Compound; Symmetry; Case; Functional; Ionization potential [eV]
Fr2Te3; Cmc21; (110) face, 13.9 Å film; rMS-RPBEl; 3.89
Pb3SnSe2Te2; Cm; (010) face, 8.8 Å film; PBEsol; 4.57
Ca3N2; P-3m1; (10-11) face, 14.8 Å film; WC; 2.46
In5PAsSb3; Imm2; (010) face, 6.7 Å film; PBEsol; 4.59
Mg2TaN3; -; thin film exposing the (100) face, about 10 Å thick ({11-20} on the underlying hexagonal axes); HSE06; 5.41
RbKMgH4; I4mm; (100) face, 10.1 Å film; r2SCAN+rVV10; 3.69
SrMn2F6; P-31m; (10-11) face, 14.0 Å film; PBEsol; 4.45
ordered AlP0.25As0.75; P3m1; (11-20) face, 6.0 Å film; SCAN+rVV10; 5.79
K3F2Br; Immm; (100) face, 8.5 Å film; HSE06; 5.86
KTlCdSnTe4; I222; (010) face, 4.2 Å film; r²SCAN; 5.54
Ag3BrI2; Imm2; (010) face, 6.7 Å film; LDA; 5.98
Ag2RuBr6; -; sheet; HSE06; 6.79
KAuBr3; -; (100) film, about 11 Å thick (on the ordered crystal's own axes), with I for the outermost Br; MS0; 5.35
In5GaSb6; C2; (100) face, 20.5 Å film; r2SCAN+D4; 4.68
AsSeCl; C2/m; sheet, 3 layers; HSE12; 6.54
Na2LiCoH6; P-3m1; (11-20) face, 10.0 Å film; TM; 4.33
NiBi2F8; -; atomically thin sheet; LDA+U; 8.50
Sr2SiO4; Fddd; (001) face, 6.4 Å film; HSE06; 6.77
Cs2In2As2O; C2/m; (010) face, 4.3 Å film; r²SCAN; 2.63
KNaZnSe2; C2/c; (001) face, 5.4 Å film; r²SCAN; 4.75
Sb2SeTe2; -; atomically thin sheet; LDA; 5.38
Cd3Hg2S4Se; I-4m2; (100) surface, 6.3 Å film; PBEsol; 5.43
Cu2GeS2Se; Imm2; (010) face, 5.6 Å film; r²SCAN; 4.97
ordered In0.6Ga0.4P; Imm2; (100) face, 8.0 Å film; r2SCAN+D3(BJ)-ATM; 5.48